{"compound": "GaNbTiC", "space_group": "P-6m2", "system": "neutral Ti on the Nb site (Ti_{Nb}), 32-atom cell, from the pure elements", "method": "HSE06", "remark": "doubtful: it includes the strain energy of another functional's geometry", "E_form [eV]": -0.4}
{"compound": "(100) Ir2CaSiGe surface", "space_group": "P4/nmm", "system": "8.3 Å film", "method": "r2SCAN-L", "average DOS within approximately ±0.2 eV of the Fermi level [states/eV per atom]": 0.418}
{"compound": "Hf3NbC2Si2", "space_group": "P3m1", "system": "(11-20) surface, 8.0 Å film", "method": "optB88-vdW", "E_vac − EF [eV]": 3.8}
{"compound": "2H-NbS2", "method": "vdW-DF-cx", "average DOS within approximately ±0.4 eV of the Fermi level [states/eV per atom]": 0.707}
{"compound": "(10-10) InAg3 surface", "space_group": "P63/mmc", "system": "10.2 Å film", "method": "PBEsol+D3(BJ)", "E_vac − EF [eV]": 4.4}
{"compound": "PdTeO3", "space_group": "P21/m", "method": "HSE06", "computed maximum bandgap in the neighbourhood of the Fermi energy [eV]": 2.047, "computed HOMO-LUMO gap [eV]": 2.047}
{"compound": "α-SrSiO3", "space_group": "C2/c", "system": "K-for-Sr substitution (K_{Sr}) (site 2 of 2), 1 in 6", "method": "optB88-vdW", "remark": "doubtful: it includes the strain energy of another functional's geometry", "energy of substitution [eV]": 5.3}
{"compound": "(10-10) CrKS2 surface", "space_group": "P-3m1", "system": "9.3 Å film", "method": "HSE06", "average nearest-neighbour interatomic distance [Å]": 2.540, "z_max − z_min of the slab's atomic positions [Å]": 8.080, "minimum distance between any two atoms [Å]": 2.300}
{"compound": "Ta3Zr2HfN6", "space_group": "P3m1", "system": "Na-for-Ta substitution (Na_{Ta}) (site 1 of 3), 1 in 12", "method": "PBEsol", "energy of substitution [eV]": 2.5}
{"compound": "Nb4MoTa3Hf4", "space_group": "I4mm", "method": "PET-OMat-S (machine-learned potential)", "volume per atom [A^3/atom]": 19}
{"compound": "(10-10) PtHfGe surface", "space_group": "P-62m", "system": "5.8 Å film", "method": "r2SCAN+SOC", "average DOS within approximately ±0.2 eV of the Fermi level [states/eV per atom]": 0.721}
{"compound": "(100) CaBa2B2S6 surface", "space_group": "C2/m", "system": "5.0 Å film", "method": "PBEsol+D3", "electron affinity (EA) [eV]": 1.8}
{"compound": "CuNi3", "space_group": "P4/mmm", "method": "LDA", "net magnetization [μB/atom]": 0.4}
{"compound": "Y2FeIrGa4", "space_group": "Amm2", "system": "(010) surface, 8.4 Å film", "method": "PBEsol+DMFT", "remark": "not the ground state", "largest paramagnetic-state d-shell local moment at long times [μ_B]": 2.424, "max. instantaneous d moment [μ_B]": 2.641}
{"compound": "Au3InAl", "space_group": "P21/m", "system": "(010) surface, 8.5 Å film", "method": "r2SCAN", "E_vac − EF [eV]": 4.5}
{"compound": "Al5MoTi2", "space_group": "P4/mmm", "system": "neutral vacancy on the Mo sublattice (V_{Mo}), 32-atom cell, from the pure elements", "method": "TM", "remark": "doubtful: it includes the strain energy of another functional's geometry", "E_form [eV]": 1.0}
{"compound": "(110) Ni2PtFe3 surface", "space_group": "P4/mmm", "system": "3.6 Å film", "method": "HSEsol", "remark": "doubtful: it includes the strain energy of another functional's geometry", "specific surface energy [J/m²]": 2.3}
{"compound": "(11-20) ilmenite TiNiO3 surface", "system": "5.0 Å film", "method": "PBEsol", "remark": "not the ground state", "electron affinity (EA) [eV]": 5.6}
{"compound": "Sc3Zr", "space_group": "P-6m2", "system": "(11-20) surface, 8.1 Å film", "method": "r2SCAN", "specific surface energy [J/m²]": 1.4}
{"compound": "(110) RuNaRb2F6 surface", "space_group": "Fm-3m", "system": "9.0 Å film", "method": "r2SCAN", "electron affinity (EA) [eV]": 4.0}
{"compound": "(010) Ti3C2O surface", "space_group": "C2/m", "system": "4.5 Å film", "method": "PBEsol", "average DOS within approximately ±0.2 eV of the Fermi level [states/eV per atom]": 0.331}
{"compound": "(010) Hg2SnCs2Te4 surface", "space_group": "C2/m", "system": "7.0 Å film", "method": "PET-MAD-S 1.6+D3(BJ) (machine-learned potential)", "specific surface energy [J/m²]": 0.3}
{"compound": "ZrMoO4", "space_group": "I41/amd", "system": "(110) surface, 7.0 Å film", "method": "PBEsol+DMFT", "largest paramagnetic-state d-shell local moment at long times [μ_B]": 1.834, "max. instantaneous d moment [μ_B]": 2.172}
{"compound": "Zr2Te", "space_group": "C2/m", "system": "neutral vacancy on the Te sublattice (V_{Te}) (site 2 of 2), 36-atom cell, Zr-rich", "method": "HSE06", "remark": "doubtful: it includes the strain energy of another functional's geometry", "E_form [eV]": 1.5}
{"compound": "(010) Hf4O surface", "space_group": "Fdd2", "system": "13.9 Å film", "method": "HSE06", "computed band gap [eV]": 0.0}
{"compound": "CrN", "space_group": "I4/mmm", "system": "Pb substituting for Cr, 1 in 16", "method": "r2SCAN+rVV10", "average DOS within approximately ±0.4 eV of the Fermi level [states/eV per atom]": 0.142, "spin polarization near the Fermi level [%]": -12.64, "M_tot per cell [μ_B]": 2.778, "maximum local spin moment [μ_B]": 2.514}
{"compound": "(001) CoIr6Ru5 surface", "space_group": "Immm", "system": "5.7 Å film", "method": "PBEsol", "average DOS within approximately ±0.2 eV of the Fermi level [states/eV per atom]": 1.502, "spin polarization near the Fermi level [%]": -8.84, "maximum local spin moment [μ_B]": 1.141}
{"compound": "In2Cu5Ni", "space_group": "P4/mmm", "method": "HSEsol", "average DOS within approximately ±0.4 eV of the Fermi level [states/eV per atom]": 0.281}
{"compound": "In3AlGaP5", "space_group": "Pm", "method": "HSE06", "computed band gap [eV]": 1.8}
{"compound": "CaAl2Si2", "space_group": "P63/mmc", "system": "neutral Ca vacancy, 30-atom cell", "method": "PBEsol", "average DOS within approximately ±0.4 eV of the Fermi level [states/eV per atom]": 0.268}
{"compound": "Cu5Pd6Ge", "space_group": "Immm", "system": "neutral Pd on the Cu site (Pd_{Cu}) (next to 6 Cu and 8 Pd), 24-atom cell, from the pure elements", "method": "LDA", "remark": "doubtful: it includes the strain energy of another functional's geometry", "E_form [eV]": 0.2}
{"compound": "GaPt9Hf2", "space_group": "P4/mmm", "system": "neutral vacancy on the Pt sublattice (V_{Pt}) (site 2 of 4), 24-atom cell, from the pure elements", "method": "r2SCAN+SOC", "remark": "doubtful: it includes the strain energy of another functional's geometry", "E_form [eV]": 2.0}